r2SCAN+rVV10 predicts that the band of the umbrella of CH3 bonded to Si (3 modes per cell) at the reacting site before the step O-SiMe3* + Sn(NMe2)4 → O-Sn(NMe2)3* + SiMe3(NMe2) (earlier: SiMe3(NMe2) binds at O-H and loses NMe2 as HNMe2) on α-cristobalite SiO2(101) with 4.9 single silanols per nm² (1.6 nm² cell) (remark: not checked against measurements) has an infrared intensity I⊥ (per cell, field perpendicular to the surface plane) of 18 km/mol.